1. H interstitial in amorphous InGaZnO4, model 1 (168 atoms/cell), Fermi level at EC, reservoir ½H2: DFT-r2SCAN (remark: a learned potential made the glass; not checked against measurements; includes a lasting rearrangement of the glass) defect formation energy at the lowest-energy site (q = -1, OH beside two trapped electrons) 0.11 eV